Q: What does r²SCAN give for trigonal Ga2AgPd2Sc (P-3m1, No. 164)?
A: The Sc 3d PDOS at EF (states/eV/Sc atom) is 0.78, the Pd 4d PDOS at EF (states/eV/Pd atom) is 0.23, the Ag 4d PDOS at EF (states/eV/Ag atom) is 0.086, the Ga 4s PDOS at EF (states/eV/Ga atom) is 0.072 and the Ga 4p PDOS at EF (states/eV/Ga atom) is 0.40.